Simulation summary

RPBE//r2SCAN+rVV10 predicts that the reaction Ni* + 2 Cl* + 2 Hacac(g) → Ni vacancy + Ni(acac)2(g) + 2 HCl(g) at a top Ni atom (originally bonded to 5 Cl) on (101̄4) surface of NiCl₂ (1.44 nm² cell) (remark: r2SCAN+rVV10 missed its lab check on which materials etch; another spin state is close in energy; its electronic state is in doubt) has a total reaction energy per atom removed of 1.08 eV.
transition-state theory on r2SCAN+rVV10 gives the reaction HfCl4 → HfCl3* + Cl* at a full inhibitor layer of benzaldehyde (bound by benzaldehyde → C7H5O* + ½ H2; 2.5 per nm²), less one molecule per cell, on bare ruthenium(0001) (1.57 nm² cell, gas at 10 Pa) (remark: not checked against measurements; an unconfirmed saddle; other bonds change too; the inhibitors move aside, over an unknown barrier; with estimated vibrations) a base-10 logarithm of the reverse rate coefficient in s⁻¹ at 250 °C of 2.0.
rev-vdW-DF2 gives the conversion of adsorbed IrCl₂ and adsorbed hydrogen into adsorbed IrCl and adsorbed HCl on Ir(111) (remark: this method puts whole depositions too far uphill; a bond is so stretched that an adsorbate may be little more than its pieces) a ΔE of reaction with adsorbates at infinite separation of 0.95 eV.
HSE06 on r2SCAN geometries predicts that an O atom (bonded to 4 In; 3.40 Å from the defect) at interstitial H (charge +1; as a hydroxyl; nearest metals Zn at 2.5 Å, Zn at 2.5 Å, In at 2.7 Å, In at 2.9 Å and Zn at 3.1 Å) in non-crystalline In-Zn oxide of metal composition In:Zn = 1:2 (remark: such values missed their lab check; a learned potential made the glass; includes a lasting rearrangement of the glass; the sign means little, as η is near 1) has a ¹⁷O QCC (C_Q) of -2.12 MHz.
GGA-PBEsol predicts that t-phase HfO₂ (P42/nmc) with 6.25% Mn (cation-site basis) and 3.12% compensating O vacancies (O-site basis) (stress-free, one quasi-random Hf30Mn2O62 cell) (remark: the same calculation in r2SCAN+rVV10 missed its lab check; the tetragonal cell is distorted, and is tetragonal only on average) has a relative energy (polar Pca2_1 phase = 0) of 15.0 meV per formula unit.
transition-state theory on r2SCAN+rVV10 (no better than guessing on published processes) predicts that the initial uptake of bis(ethylcyclopentadienyl)ruthenium after the inhibitor trimethoxy(phenyl)silane (100 Pa; a full layer wherever it stays) on bare TiN(100) substrate compared with an amorphous Si₃N₄ substrate exposing 4.3 NH₂ and 4.3 NH sites per nm² (precursor at 10 Pa) (remark: this method missed its lab check on sticking probabilities; first steps on ideal surfaces, not a film's selectivity; one patch of a glass that a learned potential made; the limits are for a further step that takes 1 s or no time; the slab has a lower form; this approach missed its lab check on selectivity; uptake on Si3N4 is rough; uptake on TiN(100) may be too low) has a lower bound on log10 of the TiN(100):Si₃N₄ uptake-rate ratio at 350 °C of 11.4 and an upper end of the estimated range of log10 of the TiN(100)-to-Si₃N₄ uptake rate ratio at 350 °C of 15.0.
r2SCAN+rVV10//PBE0-D3(BJ) predicts that the gas-phase reaction SiI3OCH(CH3)2 → SiI2OCH(CH3)2 + I (remark: not checked against measurements) has a molar enthalpy of reaction at 298 K of 277.8 kJ mol⁻¹.
PBEsol ΔSCF on r2SCAN+rVV10 geometries predicts that an N atom (in C4H13N2Si; bonded to 2 C and Si) of the adsorbed product of the step O-H* + SiH(NMe2)3 → O-SiH(NMe2)2* + HNMe2 on amorphous SiO2 with 4.1 OH per nm² (coverage 0.69 per nm²) (remark: not checked against measurements; one small patch, and a learned potential made the glass; the surface is metastable, as it has a lower form; the product may have lower forms) has a shift in nitrogen 1s binding energy from that of nitrogen bonded to 2 C and Si in tris(dimethylamino)silane vapour of 0.32 eV.
DFT-LDA predicts that wurtzite AlN with Zn on 8.33% of the cation sites and Hf on 8.33% of the cation sites ((0001) film at -3% biaxial strain, one quasi-random Al40Zn4Hf4N48 cell) (remark: not checked against measurements) has an open-circuit longitudinal sound velocity along the c axis of 9.45 km/s.
DFT-LDA gives (La, Al) co-substituted perovskite SrTiO₃ (1 La on Sr sites and 1 Al on Ti sites per 4 formula units) (lowest arrangement found, (001) film at +3% biaxial strain, space group P1, pseudocubic axes a ≤ b) (remark: not checked against measurements; for one orientation of the dopants; omits the quantum motion that keeps real SrTiO3 non-polar; includes local shifts around the defects) a mean Ti polar displacement along the a axis of 0.063 Å, a b component of the average Ti polar displacement of 0.073 Å and a mean polar off-centring of titanium along the c axis of 0.005 Å.
GGA-PBEsol predicts that GaN (wurtzite), Sc content 41.7% of cation sites ((0001) film at -1% biaxial strain, one quasi-random Ga28Sc20N48 cell, uniform polarization reversal through the layered hexagonal structure) (remark: the same calculation in r2SCAN+rVV10 missed its lab check; real films switch at far lower fields) has an ideal coercive field from the steepest point of the switching energy profile, forward of 23.4 MV/cm and an intrinsic coercive field for backward switching, from the steepest slope of the energy path of 23.3 MV/cm.
optB88-vdW//rev-vdW-DF2 gives IrSi(100) [Pnma] (outer planes as cut: Si/Ir2/Si/Si at depths of 0.0/1.0/2.0/2.8 Å, axes: 5.6 × 3.3 × 6.3 Å) (remark: not checked against measurements) a surface energy σ of 2.56 J m⁻².